Calculated properties

r²SCAN+SOC gives NaCeO(PO4) (No. 15) a spin-orbit-induced spin splitting in the valence band of 0.00 meV, a valence-band spin-splitting coefficient α of 0.00 eV Å, a spin-orbit-induced spin splitting in the conduction band of 0.00 meV and a SOC-induced spin-splitting parameter α (conduction band) of 0.00 eV Å.
DFT (r2SCAN) gives Bi6Cr5Se16 (No. 2) a DOS(EF) (with SOC) of 0.17 per eV per atom.
DFT (r2SCAN) gives Yb2GaPO6 (No. 87) a ΔHf of -2.54 eV atom⁻¹.
r²SCAN+rVV10 predicts that C12H18AgN5O3S (No. 31) has an electron effective mass parallel to the layers of 3.8 m_e, a density-of-states mass of conduction electrons of 8.6 m_e, a Nc at 300 K of 6.4e+20 cm⁻³, an energy of the next conduction band above the lowest one of 0.00 eV, an effective mass of a hole (m*h) of 13 m_e and an in-plane hole mass of 11 m_e.
r²SCAN shifted to the HSE06 gap gives Lu3Mg2VS8 (No. 166) a calculated blueshift of the absorption onset from the bandgap of 0.21 eV, a photon energy at which the direct absorption coefficient reaches 10 μm⁻¹ of 4.10 eV, an α at 589 nm (direct transitions only) of 0.00 per μm and a η_max of an ideal 0.5 μm thick solar cell (direct transitions only) of 14.7 %.
DFT (r2SCAN) predicts that Ca2Pd3Sn (R-3m) has a calculated Eg^SOC of 0.00 eV.
DFT (r2SCAN) predicts that HfZr3Sb4 (No. 146) has an unscreened intraband plasma energy of 3.80 eV, a lowest plasmon frequency of 17.45 eV, a solar absorptance of an opaque sample of 51 %, a daylight transmittance of a 10 nm film of 25 %, a hyperbolic bandwidth of 0.00 eV and a ⟨ε2^inter⟩ (800–2500 nm) of 18.
r²SCAN+U predicts that BaUCl6 (No. 148) has an effective DOS Nv (T = 300 K) of 1e+21 cm⁻³, a splitting between the top valence band and the next same-spin band of 0.04 eV and an energy distance to the opposite-spin VBM of 1.43 eV.